reduced-density amorphous InGaZnO4 (ρ = 5.53 g cm⁻³), O atom (bonded to 1 In, 1 Ga and 2 Zn; 2.72 Å from the defect) at interstitial H (charge +1; as a hydroxyl; nearest metals In at 2.6 Å, In at 2.7 Å, Zn at 2.8 Å, Zn at 3.0 Å and In at 3.1 Å) by HSE06 on r2SCAN geometries (remark: such values missed their lab check; a learned potential made the glass; the sign means little, as η is near 1) => C_Q(¹⁷O) 1.66 MHz